First-principles data

With r2SCAN+D3(BJ), we obtain for a neutral missing P atom (VP) (site 1 of 5) in InGa6P5As2 [R3m] (42-atom supercell, referenced to the pure elements) a formation energy of 4.0 eV.
Calculations on BaSr8Ca4 (100) [I4/m] (14.8 Å thick film) with SevenNet-l3i5 (machine-learned potential) yield a surface energy of 0.2 J/m2.
Calculations on the (001) surface of Mn2Fe5 [P-1] (12.3 Å film) with PET-OMat-S (machine-learned potential) yield a surface energy of 2.6 J/m2.
Calculations on a neutral missing Al atom (VAl) (site 1 of 5) in Al5As2Sb3 [R3m] (cell size N_atoms = 40) with r2SCAN+D3(BJ)-ATM yield a net spin moment of the cell of 1.092 μB and a largest spin moment on one atom of 0.251 μB.